{"formula": "CaAl2As2", "sg": "R-3m", "xc": "r2SCAN", "remark": "without LO-TO splitting", "maximum zone-center phonon frequency (no LO-TO splitting) [cm-1]": 430}
{"formula": "Hf4IrAu", "sg": "P4/mmm", "case": "+3% uniaxial strain along [001], other dimensions held", "xc": "r2SCAN", "remark": "without LO-TO splitting", "maximum zone-center phonon frequency (no LO-TO splitting) [cm-1]": 170}
{"formula": "Cu₂Al", "sg": "Cmmm", "xc": "PBEsol", "remark": "without LO-TO splitting", "maximum zone-center phonon frequency (no LO-TO splitting) [cm-1]": 328}
{"formula": "Ba₅SSe₄", "sg": "Immm", "case": "uniaxial [010] strain of +2.4%, laterally clamped", "xc": "r2SCAN", "remark": "without LO-TO splitting", "maximum zone-center phonon frequency (no LO-TO splitting) [cm-1]": 195}